Calculated properties

We ran optB88-vdW on rev-vdW-DF2 geometries on an ordered monolayer of the alcohol C4H10O (R-OH → RO* + ½ H2, R = butyl) on bare Ag(111) surface (5.56 molecules per nm², 2 per cell) (remark: not checked against measurements) and found that its ΔE_rxn per molecule (vs uncoated surface + gas, negative if favourable) is -0.19 eV.

When CoCp2 adsorbed on bare monoclinic HfO2(001) (coverage 0.95 per nm², intact) is calculated with r2SCAN+rVV10 (remark: partly dissociated, with a bond stretched by over 18%; the surface is metastable, as it has a lower form; a bond of the surface opens), the Bader charge on the adsorbate (net, positive for electron loss) is 0.07 e, the vacuum level shift upon adsorption is -1.09 eV and the adsorbate magnetic moment, Hirshfeld spin analysis, magnitude is 1.00 μB.

We ran ωB97M-V/SMD//B3LYP-D4 on the aqueous cleavage of the Si-Ge bond of SiH2-Ge on an edge of a ten-atom cage cut from silicon and capped with H, as on a (100) face, with Si elsewhere (a cluster model of SiGe) by OH⁻ (3 further explicit waters, etchant at 1 mol/L, direct path with no adduct) (remark: this method missed its lab check) and found that its ΔE_elec of the reactant complex vs. separated reactants is -27.2 kJ/mol, its electronic energy of the first transition state relative to the separated reactants (Si-O forms, Si-Ge breaks and H transfer) is -5.5 kJ/mol, its intermediate's electronic energy (after bond scission and attachment of a new group to the center) referenced to the reactants at infinite separation is -71.9 kJ/mol, its electronic energy of TS2 (H transfer) relative to the separated reactants is -34.6 kJ/mol and its electronic energy ΔE of the product complex referenced to the free reactants is -98.6 kJ/mol.

We ran rev-vdW-DF2 on the reaction SiH2I2* → SiHI2* + H* on Si-terminated CoSi2(111) precovered with 5.4 Co per nm² (1.12 nm² cell) (remark: this method missed its lab check on clean surfaces' barriers; no saddle was found on the path; it binds differently on the clean surface; the clean surface's value is doubtful) and found that its shift in the gas-referenced energy maximum of the proposed path relative to the clean surface is -2.63 eV.